First-principles data

According to SevenNet-0 (machine-learned potential), a (100) slab of Ni3Fe (space group Pmmn, No. 59) (4.1 Å film) has a surface energy of 1.87 J/m². At the DFT (LDA) level, a neutral Ga vacancy in InGaO3 (space group R3c) (40-atom cell) shows a mean outward shift of the defect site's first shell of neighbours of 0.170 Å and a largest shift of a host atom of 0.229 Å. According to PBE+D3(BJ), a 2D sheet of PtS2 (space group P-3m1, No. 164) (2 layers) has a cleavage energy of 0.61 J/m². According to DFT-PBE, a substitutional Sn impurity at the As site (SnAs) (site 1 of 3) in Al5PAs3Sb (space group R3m, No. 160) (1 in 12) (remark: doubtful) has a net spin moment of the cell of 0.078 μB and a largest spin moment on one atom of 0.025 μB.